## unmodified palladium (111), ordered monolayer of the carboxylic acid C7H6O2 (R-COOH → RCOO* + ½ H2, R = phenyl), 3.81 molecules per nm², 2 per cell
rev-vdW-DF2 results
remark: r2SCAN+rVV10's magnetism here may be an artefact
mean number of bonds to the surface: 2 per molecule
mean bond length from the molecule's O to the surface's Pd: 2.09 Å